Calculated properties

crystal & space group & case & functional & remark & result \\
\hline
NbSi2 & I4/mmm & on the lattice of MoSi2 & DFT (PBEsol) & - & D(E) averaged from about 0.2 eV below to about 0.2 eV above E$_{F}$ 0.318 states/eV per atom; Fermi velocity averaged over the Fermi surface 6.810 10⁵ m/s \\
trigonal ordered Ta$_{0.5}$Nb$_{0.5}$N & No. 156 & - & PET-MAD-S 1.6 (machine-learned potential) & - & bulk modulus K 238 GPa \\
monoclinic ordered PtSe$_{1.75}$Te$_{0.25}$ & No. 8 & -1.6% (001) biaxial strain & rev-vdW-DF2 & - & average volume per atom 20.8 Å³/atom \\
orthorhombic SrPbTiSnO$_{6}$ & No. 25 & - & DFT (PBE) & - & calculated minimum direct energy gap 2.701 eV \\
monoclinic Sn$_{2}$Si$_{4}$C$_{5}$Ge & No. 6 & uniaxial [100] strain of +1% & DFT (PBE) & - & average volume per atom 14.0 Å³/atom \\
W2MoO9 & Cmmm & +1.6% biaxial strain in the (001) plane & HSE06@PBE & - & calculated bandgap 1.84 eV \\
rhombohedral ScInGa$_{2}$O$_{6}$ & No. 146 & biaxially strained by +2.4% in the (0001) plane, cell otherwise fixed & hybrid DFT (HSE06) & - & calculated bandgap 3.72 eV \\
trigonal Ga$_{4}$N$_{2}$PAs & No. 156 & uniaxial [0001] strain of +1.5% & DFT (PBE) & - & D(E) averaged from about 0.2 eV below to about 0.2 eV above E$_{F}$ 0.087 states/eV per atom; strain energy per atom 2.160 meV per atom; uniaxial stress σ (positive in tension) 2.652 GPa \\
trigonal AgCuCl$_{2}$ & No. 156 & +2.4% (0001) biaxial strain & DFT (PBE) & - & average volume per atom 23.9 Å³/atom \\
Ag2PbGeS4 & C2/m & - & DFT (PBE) & - & mean bond length between the Ag site and its 6 nearest neighbours 2.722 Å \\
rhombohedral In$_{7}$PAs$_{6}$ & No. 146 & - & WC & doubtful: it includes the strain energy of another functional's geometry & formation energy per atom -0.20 eV per atom \\
hexagonal ordered In$_{0.5}$Ga$_{0.5}$S & No. 187 & +2% (0001) biaxial strain & PBE+D3(BJ) & - & strain perpendicular to the (0001) plane -1.266 % \\
trigonal GaB$_{2}$Al$_{3}$N$_{6}$ & No. 157 & - & DFT (PBEsol) & - & CBM effective mass 0.44 mₑ \\
hexagonal Be$_{5}$Hf & No. 191 & - & PET-OMAD-S (machine-learned potential) & - & average volume per atom 10.1 Å³/atom \\
WMo3Te8 & Imm2 & - & rev-vdW-DF2 & - & average volume per atom 25.4 Å³/atom \\
MoGeSi & I4mm & -0.75% uniaxial strain along [001] & MACE-MPA-0 (machine-learned potential) & - & strain energy per atom 0.885 meV per atom; uniaxial stress σ (positive in tension) -2.625 GPa \\